Ge$_{2}$La$_{2}$Pd (C2/m), Ni dopant on a Pd site ($\mathrm{Ni_{Pd}}$), 1 in 6
functional: HSE06
N(E) within ~0.4 eV of E$_{F}$: 0.422 states/eV per atom

N$_{2}$Sc$_{3}$Zn (P6$_{3}$/mmc), Mg dopant on a Zn site ($\mathrm{Mg_{Zn}}$), 1 in 8
functional: PBEsol
N(E) within ~0.4 eV of E$_{F}$: 0.524 states/eV per atom

Ca$_{3}$LaSn$_{12}$ (P4/mmm), neutral La on the Ca site ($\mathrm{La_{Ca}}$) (site 1 of 2), 32-atom cell
functional: vdW-DF2
N(E) within ~0.4 eV of E$_{F}$: 0.479 states/eV per atom

Ba$_{2}$F$_{2}$Fe$_{2}$OS$_{2}$ (I4/mmm), neutral O vacancy ($\mathrm{V_{O}}$), 36-atom cell
functional: PBEsol
N(E) within ~0.4 eV of E$_{F}$: 0.417 states/eV per atom
near-E$_{F}$ spin polarization: -39.70 %
total magnetic moment per cell: 29.61 μB
maximum spin magnetic moment on a single atom: 3.217 μB

Nb$_{7}$Ta (I4/mmm), neutral Nb vacancy ($\mathrm{V_{Nb}}$) (site 1 of 3), 32-atom cell
functional: r²SCAN+rVV10+SOC
N(E) within ~0.4 eV of E$_{F}$: 1.319 states/eV per atom

Ba2V5O9 (P4/mmm), neutral Ba-on-V antisite (6-fold site), 32-atom cell
functional: r2SCAN
N(E) within ~0.4 eV of E$_{F}$: 0.281 states/eV per atom

IrY$_{8}$Zn$_{2}$ (P$\bar{1}$), neutral Y on the Zn site ($\mathrm{Y_{Zn}}$), 33-atom cell
functional: HSE06
N(E) within ~0.4 eV of E$_{F}$: 0.650 states/eV per atom

MnCo2Ge (Fm-3m)
functional: LDA
N(E) within ~0.4 eV of E$_{F}$: 0.498 states/eV per atom
near-E$_{F}$ spin polarization: 37.56 %
maximum spin magnetic moment on a single atom: 2.873 μB
measured: ordered moment 3.61 μB (for Mn, spin moment, neutron scattering)

SSe$_{3}$TaW (P$\bar{6}$m2), neutral Se vacancy ($\mathrm{V_{Se}}$) (site 2 of 3), 36-atom cell
functional: OFR2
N(E) within ~0.4 eV of E$_{F}$: 0.327 states/eV per atom

cubic perovskite BaNbO3 (Pm-3m), N substituting for O, 1 in 24
functional: rMS-RPBEl
N(E) within ~0.4 eV of E$_{F}$: 0.259 states/eV per atom

AlTaW$_{6}$ (P4/mmm), neutral W vacancy ($\mathrm{V_{W}}$) (site 1 of 3), 32-atom cell
functional: HSE06
N(E) within ~0.4 eV of E$_{F}$: 0.531 states/eV per atom

Co$_{2}$Hf$_{2}$In$_{5}$Zr$_{2}$ (P2/m), neutral Co on the In site ($\mathrm{Co_{In}}$) (next to 1 Co, 4 Hf, 5 In and 2 Zr), 33-atom cell
functional: r2SCAN
remark: doubtful: the cells may be in different spin or electronic states, so their differences needn't come from the stated change
N(E) within ~0.4 eV of E$_{F}$: 0.519 states/eV per atom

Al$_{8}$Ni$_{6}$Zn (R$\bar{3}$), neutral O at an interstitial site ($\mathrm{O_{i}}$), 60-atom cell
functional: PBEsol
remark: doubtful
N(E) within ~0.4 eV of E$_{F}$: 0.335 states/eV per atom

La5Rh2Ge (Fmmm), neutral Ge-on-Rh antisite, 32-atom cell
functional: r2SCAN
N(E) within ~0.4 eV of E$_{F}$: 0.813 states/eV per atom

Nb$_{5}$Ta$_{2}$Ti (I4/mmm), neutral Nb vacancy ($\mathrm{V_{Nb}}$) (next to 8 Nb), 32-atom cell
functional: r²SCAN+rVV10+SOC
N(E) within ~0.4 eV of E$_{F}$: 1.423 states/eV per atom

Ga$_{5}$NSr$_{6}$ (R$\bar{3}$c), neutral Ga vacancy ($\mathrm{V_{Ga}}$) (3-fold site), 24-atom cell
functional: r2SCAN
N(E) within ~0.4 eV of E$_{F}$: 0.427 states/eV per atom

CuGe$_{2}$Ta (P4/nmm), neutral B at an interstitial site ($\mathrm{B_{i}}$), 32-atom cell
functional: PBEsol
N(E) within ~0.4 eV of E$_{F}$: 0.276 states/eV per atom

Hf$_{3}$Ru$_{4}$Ta (P4/mmm), neutral Ru vacancy ($\mathrm{V_{Ru}}$) (14-fold site), 32-atom cell
functional: r2SCAN
remark: doubtful
N(E) within ~0.4 eV of E$_{F}$: 0.417 states/eV per atom

OSi$_{10}$Sr$_{10}$ (C2/m)
functional: HSEsol
N(E) within ~0.4 eV of E$_{F}$: 0.243 states/eV per atom

N$_{5}$Nb$_{4}$ (I4/m), Hf dopant on a Nb site ($\mathrm{Hf_{Nb}}$), 6.25% Hf
functional: HISS
N(E) within ~0.4 eV of E$_{F}$: 0.137 states/eV per atom

AgF$_{6}$Sn (P$\bar{1}$), neutral F vacancy ($\mathrm{V_{F}}$) (site 3 of 3), 32-atom cell
functional: PBEsol
N(E) within ~0.4 eV of E$_{F}$: 0.433 states/eV per atom

CaZn$_{11}$ (I4$_{1}$/amd), neutral Zn vacancy ($\mathrm{V_{Zn}}$) (site 3 of 3), 24-atom cell
functional: r2SCAN
N(E) within ~0.4 eV of E$_{F}$: 0.228 states/eV per atom

C$_{5}$MoSi$_{2}$Ta$_{2}$ (P3m1), neutral Si vacancy ($\mathrm{V_{Si}}$) (site 2 of 2), 40-atom cell
functional: MGGAC
N(E) within ~0.4 eV of E$_{F}$: 0.406 states/eV per atom

Al$_{2}$LaSiZn (I4mm)
functional: HSE06
N(E) within ~0.4 eV of E$_{F}$: 0.389 states/eV per atom

InMg$_{3}$Zn (C2/m)
functional: PBEsol
N(E) within ~0.4 eV of E$_{F}$: 0.387 states/eV per atom

Ag$_{3}$Ir$_{4}$ (Fmmm)
functional: BEEF-vdW
N(E) within ~0.4 eV of E$_{F}$: 0.756 states/eV per atom

CaPtSb (Pnma)
functional: PBEsol
N(E) within ~0.4 eV of E$_{F}$: 0.394 states/eV per atom

CLa$_{3}$Sb (Pm$\bar{3}$m)
functional: SOGGA
N(E) within ~0.4 eV of E$_{F}$: 0.708 states/eV per atom
G$_{H}$: 42.28 GPa
aggregate Young's modulus Y (VRH): 105.6 GPa
elastic constant C$_{11}$: 144.0 GPa
elastic constant C$_{12}$: 33.09 GPa
elastic constant C$_{44}$: 35.23 GPa

BaBiSbZn (C2/m), neutral Sb vacancy ($\mathrm{V_{Sb}}$), 32-atom cell
functional: HSE03
N(E) within ~0.4 eV of E$_{F}$: 0.209 states/eV per atom

LaRh$_{6}$Sn$_{4}$ (P$\bar{6}$m2), In dopant on a Sn site ($\mathrm{In_{Sn}}$) (6-fold site), 25% In
functional: PBEsol
N(E) within ~0.4 eV of E$_{F}$: 0.558 states/eV per atom

Pt$_{9}$SnZn$_{2}$ (P4/mmm), neutral Zn vacancy ($\mathrm{V_{Zn}}$), 24-atom cell
functional: PBEsol
N(E) within ~0.4 eV of E$_{F}$: 0.743 states/eV per atom

Al$_{5}$Ge (Cmmm)
functional: r²SCAN+rVV10
N(E) within ~0.4 eV of E$_{F}$: 0.382 states/eV per atom